Simulation summary

Calculations on ordered In₀.₅Ga₀.₅As₀.₇₅Sb₀.₂₅ (#156) with DFT (LDA) yield a volume of 26.3 Å³ per atom.

With DFT (r2SCAN), we obtain for SnGeSi₄ (#156) (at 4 GPa) a lowest optical phonon at the zone centre (negative if imaginary) of 61.86 cm⁻¹, a mean lattice thermal conductivity at 300 K of 52.84 W/(m K), a lattice thermal conductivity across the c axis at 300 K of 60.29 W/(m K), a lattice thermal conductivity along the c axis at 300 K of 37.95 W/(m K) and a mean lattice thermal conductivity at 300 K with a single isotope of each element of 62.43 W/(m K).

Calculations on Fe₂PtPd (#65) with PBEsol+DMFT yield a largest lasting moment of a d shell in the paramagnet of 2.644 μB and a largest instantaneous moment of a d shell of 2.845 μB.

Calculations on KLaTi₂O₆ (#44) with BEEF-vdW yield a hole mass (harmonic mean over directions) of 2.632 m_e.

With hybrid DFT (HSE06), we obtain for MgTlBi (#216) a calculated band gap of 0.56 eV.

Calculations on Sr2MgAl (R3m) with hybrid DFT (HSE06) yield a volume of 39.7 Å³ per atom.

With DFT-PBEsol, we obtain for TaIr (#123) a lowest optical phonon at the zone centre (negative if imaginary) of 126.0 cm⁻¹.

With DFT (LDA), we obtain for As₄Te₃ (#166) (at 1.5 GPa) a volume of 24.1 Å³ per atom.